- SnSi₂Ge₃ [Cc, No. 9]: r²SCAN+rVV10 (remark: doubtful: it includes the strain energy of another functional's geometry) E_form 0.04 eV atom⁻¹
- Ge₂SiC [P-6m2, No. 187], at 2 GPa: DFT-LDA cell volume per atom 14.9 Å³/atom
- Mg₂Co₃Ni₃C₂ (magnesium cobalt nickel carbide) [P-4m2, No. 115], -3% isotropic strain within the (001) plane: DFT-LDA cell volume per atom 9.8 Å³/atom
- Nb₃Se₄ (niobium selenide) [P6₃/m, No. 176]: vdW-DF density of electronic states g(E) within roughly 0.4 eV on either side of the Fermi level 0.512 states/eV per atom